{"formula": "NbAs", "sg": "No. 109", "case": "freestanding 4.12 nm thick membrane with (001) surface orientation, made, thickness 28 atomic layers, Nb-terminated upper face and a different lower face, T = 300 K, current flow along the less resistive in-plane <100> axis, decomposed by projection onto atom-centered spheres", "xc": "r2SCAN", "remark": "magnetic here, unlike the bulk, perhaps spuriously; very sensitive to the Fermi level", "percentage of ballistic conductance due to states more than 75% localized within 5 Å of the surface [%]": 35}